Computed values

Crystal  Space group  Case  Functional  Remark  Result
iPrOH adsorbed on amorphous HfO2 with 6.7 F per nm²  -  undissociated, 0.84 molecules/nm²  ωB97M-V//r²SCAN+rVV10  not checked against measurements; one small patch, and a learned potential made the glass; the surface is metastable, as it has a lower form; a bond of the surface opens  binding energy to the surface (negative if bound) -1.61 eV
GaP (F-43m) with O replacing 1.56% of the P atoms (3.9×10²⁰ cm⁻³)  -  neutral dopants arranged periodically, fixed undoped r2SCAN cell, without spin-orbit interaction  TASK on r²SCAN geometries  not checked against measurements  theoretical average energy above E_v of the dopant-induced gap band in the majority-spin channel 1.45 eV; theoretical lower edge of the majority-spin in-gap impurity band relative to the VBM 1.04 eV; theoretical in-gap impurity band (IB) upper edge for majority spin (VBM = 0) 1.57 eV; filling fraction of the dopant-induced majority-spin band in the gap 95 %; projection of the spin-up (majority) in-gap impurity band onto the O atom 9 %; contribution of the atoms neighboring O to the majority-spin in-gap impurity band 38 %
SiH₃SiH₂SiH₂ on the Si-terminated RhSi(011) surface (MnP type, axes b < a < c) with a precoverage of 8.8 Cl per nm²  -  slab cell with a surface area of 1.58 nm²  rev-vdW-DF2  -  shortest Si-Rh distance (adsorbate Si, surface Rh) 2.38 angstrom; shortest H-Rh distance (adsorbate H, surface Rh) 1.63 angstrom; minimum Si(ads)-Si(surf) bond distance 2.87 angstrom; maximum Si–H bond distance in the adsorbate 1.85 angstrom; r_max(Si–Si), adsorbate-internal bonds 2.39 angstrom
Mo  Im-3m  F-F pair (F off-centre on a vacant Mo site), 108-site supercell, 2.52 Å apart, on lattice sites 4.46 Å apart, sharing 3 host neighbours, each F beside 5 Mo  PBEsol on rescaled r²SCAN geometries  the same calculation in r2SCAN missed its lab check on indium's pairs in Cu and Ag; may include binding to the vacancy beside F; the interaction reaches far, so further shells and periodic images may matter  binding energy of the complex (positive if association is favoured) 0.388 eV
Y,F-codoped polar orthorhombic HfO₂ (Pca2₁) with Y on 3.12% of cation sites and F on 1.56% of anion sites  -  fully relaxed, one Hf₃₁YO₆₃F special quasirandom structure (SQS), single-domain, x_1 along the long axis and x_3 along P, with P referenced to fluorite  DFT (PBEsol)  not checked against measurements  piezoelectric tensor component d33 -2.0 pm/V; piezoelectric tensor component d31 -2.6 pm/V; piezoelectric tensor component d32 -1.9 pm/V; piezoelectric tensor component d15 -2.5 pm/V; piezoelectric tensor component d24 7.4 pm/V; piezoelectric strain coefficient d33,f of a laterally clamped film, along c -3.41 pm/V
second transition state of water attack on the SiGe model cluster Si(GeH₃)(OH)₂-GeH₃ in aqueous solution (Si–Ge cleavage pathway)  -  1 further explicit water, in pure water, direct path with no adduct; at this point: H transfer  ωB97M-V/SMD//B3LYP-D4  -  partial charge on the central Si from IAO population analysis 1.58 e; IAO charge q(Ge) of the leaving atom -0.38 e
nitrided SiO₂ on Si₀.₇₅Ge₀.₂₅(110) strained in-plane to match Si  -  Si atom (bonded to 2 Si at 2.34 to 2.38 Å and 1 Ge at 2.40 Å; 0.0 Å from the defect's centre; 0.3 Å into the Si0.75Ge0.25 from the interface) at a Si dangling bond (backed by two Si and one Ge) (charge -1; 0.3 Å into the Si0.75Ge0.25 from the interface) in a stack  hybrid DFT (HSE06)  one small model of the interface  IAO partial charge on Si in the ground state -0.29 e
MgO  Fm-3m  B on Mg's site, charge -1, B relaxed off the site  HSE06 (partly with r²SCAN force constants) + T-matrix  not checked against measurements; the defect's scattering is probably a little low; a charged defect's resonance can depend on the cell's size  lowest resonance frequency of phonon scattering from scattering phase shifts, sharp and broad resonances alike 4.7 THz
amorphous oxide with a metal composition of In:Ga:Zn = 2:3:1  -  O atom (bonded to 1 In, 2 Ga and 1 Zn; to 1 In and 2 Ga without the defect; 2.62 Å from the defect) at interstitial H (charge -1; as H on metal; nearest metals Ga at 1.7 Å, Zn at 1.8 Å, Ga at 2.7 Å, Ga at 3.1 Å and In at 3.2 Å)  HSE06 on r²SCAN geometries  such values missed their lab check; a learned potential made the glass; usually not the lowest form at this charge  C_Q(¹⁷O) 4.42 MHz
alpha-aluminum oxide  -  pair made of Ga on the Al site and a Cu interstitial (Ga_Al–Cuᵢ), q = 0, S = 1/2, approximately C3 symmetry  PBEsol on HSE06 geometries  this charge is never the stable one  integrated spin density summed over all Al sites 0.04 electrons; integrated spin density summed over all Cu sites 0.16 electrons; integrated spin density summed over all Ga sites 0.29 electrons; integrated spin density summed over all O sites 0.52 electrons
HF₂⁻ attack on a TaO(OH)₂-OTaO(OH)₂ cluster representing Ta₂O₅ with Ta–O bond rupture in aqueous medium  -  1 further explicit water, [etchant] = 1 M, path with the metal binding the incoming group first  ωB97M-V/C-PCM//B3LYP-D4  this method missed its lab check; includes the metal's uptake of water; the metal may hold too few waters; with so few waters the separated reactants lie too high, so the etchant seems too reactive; forms with a further bridge, which can be much lower, were left out  Gibbs free energy change from the separated reactants to the product complex at 25 °C -118.2 kJ/mol
SiH(SiH₃)₂-H + F⁻ (aqueous Si-H cleavage, Si cluster model)  -  no further explicit waters, etchant at 1 mol/L, associative path  PBE0-D3(BJ)/SMD//B3LYP-D4  this method missed its lab check; the change with temperature is unreliable; rough, as its top isn't a saddle; with so few waters the barrier may be far off  log10 of the reaction rate per bond in 1/s from the Eyring equation at 80 °C with 1 M etchant -1.3
MoCl₄* + Si* → MoCl₃* + SiCl* on tetragonal MoSi₂(112) (Si termination, precovered with 16.9 Si per nm²)  -  slab cell with a surface area of 1.24 nm²  r²SCAN+rVV10//rev-vdW-DF2  the same calculation in rev-vdW-DF2 missed its lab check on clean surfaces' barriers; the surface itself rearranges; the layer rearranges into a lower form than its reference; the layer has a lower arrangement that the search missed  E_TS − E_IS, with the reactants adsorbed separately as the initial state 0.39 eV
amorphous oxide with a metal composition of In:Ga:Zn = 2:1:3  -  O atom (bonded to 1 In, 1 Ga and 1 Zn; 2.69 Å from the defect) at interstitial H (charge +1; as a hydroxyl; nearest metals Zn at 2.3 Å, Zn at 2.5 Å, Zn at 2.5 Å, Zn at 2.6 Å and Ga at 2.8 Å)  HSE06 on r²SCAN geometries  such values missed their lab check; a learned potential made the glass  C_Q(¹⁷O) 4.13 MHz
beta-Ga2O3  C2/m  Si on Ga's site next to Zn on Ga's site, charge +1, spin 1/2, on the Ga site with 4 O at a mean 1.84 Å and the Ga site with 4 O at a mean 1.84 Å, about C1 symmetry, nucleus: Zn with 4 O at 1.88 to 2.02 Å, part of the defect, 2.02 Å from the atom with the most spin  hybrid DFT (HSE06)  -  zinc-67 nuclear quadrupole coupling constant (NQCC) -27.2 MHz; electric field gradient asymmetry parameter 0.80; integrated spin magnetization in the atom's Voronoi volume 0.002 electrons; spin-up minus spin-down s occupation in the atom's PAW sphere -0.003 electrons; N_p↑ − N_p↓ in the atom's PAW sphere -0.005 electrons; atomic d spin population ρ_d (PAW sphere) 0.010 electrons
In-Zn-O in the amorphous phase (In:Zn at. ratio 5:1)  -  O atom (bonded to 3 In and 1 Zn; to 3 In without the defect; 3.69 Å from the defect) at interstitial H (charge -1; as a hydroxyl; nearest metals Zn at 2.3 Å, Zn at 2.6 Å, In at 2.7 Å, In at 2.7 Å and In at 3.0 Å)  HSE06 on r²SCAN geometries  such values missed their lab check; a learned potential made the glass; it may ionize in a larger cell; metals trap two of the electrons, and in HSE06 such forms are almost never as stable as charge +1; includes a lasting rearrangement of the glass  C_Q(¹⁷O) 4.40 MHz